[DFT (LDA)] rutile SnO2, at 12 GPa: hole conductivity effective mass (directional harmonic mean) = 1.315 m_0
[DFT-PBEsol] CuSn (P63/mmc), on the lattice of AuSn: bulk modulus B = 25 GPa
[DFT-PBE] AgSbSeTe (P3m1), +1% biaxial strain in the (0001) plane: ε_zz (z normal to the (0001) plane) = -1.012 %
[DFT (r2SCAN)] Sc4AlN5 (Immm): calculated lowest direct bandgap = 1.180 eV
[PBE+U] Rb2NaCo3F12 (C2/m): average volume per atom = 15.8 Å³ per atom
[PET-OMat-S (machine-learned potential)] In2Ga8As5Sb5 (Cm): lowest optical phonon frequency at Γ (imaginary shown as negative) = 30.06 1/cm
[DFT (LDA)] NaLiClI (R3m): average volume per atom = 22.7 Å³ per atom
[r2SCANh] InGaPSb (P3m1), +2.4% biaxial strain in the (0001) plane: calculated lowest direct bandgap = 0.564 eV
[MACE-MPA-0 (machine-learned potential)] La2ScTiO6 (I4/m): average volume per atom = 12.8 Å³ per atom
[PET-OMat-S (machine-learned potential)] In3Ga2As5 (R3m), +1.6% biaxial strain in the (11-20) plane: average volume per atom = 28.0 Å³ per atom
[GFN1-xTB (tight binding)] C (R-3m), +1% biaxial strain in the (0001) plane (remark: without LO-TO splitting): ω_max(Γ) = 1441 1/cm; vs experiment: unstrained C (diamond, Fd-3m): highest zone-centre phonon 1332 cm⁻¹ (single crystal, T2g, Raman)
[PET-OMat-S (machine-learned potential)] cubic Laves phase Au2Pb, +1% biaxial strain in the (001) plane: E_strained − E_unstrained = 0.164 meV/atom, direction-averaged in-plane stress σ_ip (positive for tension) = 0.113 GPa
[GLLB-SC] TlCl (Fm-3m), +1.5% shear strain between [110] and [001]: calculated lowest direct bandgap = 4.619 eV; vs experiment: unstrained TlCl (CsCl structure, Pm-3m): smallest direct gap 3.41 eV (4.2 K, X6+ to X6-)
[DFT-PBE] PtSe2, two-dimensional (2D) nanosheet, -1.5% biaxial strain in its plane: lowest optical phonon frequency at Γ (imaginary shown as negative) = 173.4 1/cm
[DFT-PBEsol] W (Fm-3m): density of states within about 0.2 eV of the Fermi energy = 1.254 states/eV per atom, mean Fermi speed = 4.873 10⁵ m/s
[DFT (r2SCAN)] pyrochlore-type Sc2Si2O7, at 6 GPa: hole conductivity effective mass (directional harmonic mean) = 1.395 m_0
[DFT-PBE] MgZn2O3 (I-4m2), +1% biaxial strain in the (100) plane, other dimensions held: E_strained − E_unstrained = 2.174 meV/atom, direction-averaged in-plane stress σ_ip (positive for tension) = 2.724 GPa
[DFT-PBEsol] As2S3, two-dimensional (2D) nanosheet, +1% uniaxial strain in its plane, at right angles to a shortest lattice vector: lattice parameter a = 4.081 angstrom, b lattice parameter = 11.51 angstrom, average nearest-neighbor distance = 2.271 angstrom, thickness t measured between outermost atomic centres = 2.697 angstrom, d_min(S–first shell) = 2.259 angstrom, longest S bond length in the first coordination shell = 2.316 angstrom
[rVV10] MoPtS4 (P-6m2), on the lattice of MoPtSe4: average nearest-neighbor distance = 2.491 angstrom, ⟨d⟩ from the S site to its 3 NNs = 2.491 angstrom
[DFT-PBEsol] tetragonal ZrH2, at 4 GPa: change in cell volume = -2.712 %
[DFT-PBE] Li2TaNbO6 (R-3): C13 = 97.84 GPa, C33 = 275.6 GPa, C44 = 111.0 GPa, Hill-averaged Poisson ratio = 0.220, speed of sound (longitudinal, polycrystalline) = 6.840 km/s, shear sound speed (polycrystalline) = 4.097 km/s
[DFT-PBE] ZnMn2Se4 (Fd-3m), +0.5% uniaxial strain along [001]: magnetization M = 1.09 μB/atom
[DFT-PBE] InGaAl2Se6 (R3), -1.2% biaxial strain in the (0001) plane: E_strained − E_unstrained = 3.073 meV/atom, direction-averaged in-plane stress σ_ip (positive for tension) = -1.760 GPa
[MACE-MPA-0 (machine-learned potential)] CdZnSe2 (P-4m2): C44 = 25.60 GPa, Hill-averaged Poisson ratio = 0.332, speed of sound (longitudinal, polycrystalline) = 3.694 km/s, shear sound speed (polycrystalline) = 1.851 km/s, θ_D from elastic constants = 206.6 K